amorphous SiO2 surface with 4.1 OH groups per nm², band of the C-C stretch of CH bonded to two C and Hf (one mode per cell) at the reacting site before the step O-H* + (O)2Hf(C5H5)(NMe2)* → (O)3Hf(C5H5)* + HNMe2 (earlier: HfCp(NMe2)3 binds at O-H and loses NMe2 as HNMe2, then the grafted group loses NMe2 as HNMe2 to another O-H), computational cell 1.5 nm² in area
functional: r²SCAN+rVV10
remark: one small patch, and a learned potential made the glass
average length of the stretching bonds: 1.416 Å
Cartesian force constant of the bonded pair projected onto the bond axis: 29.0 eV/Å²
contribution of the assigned motion to the band: 67 %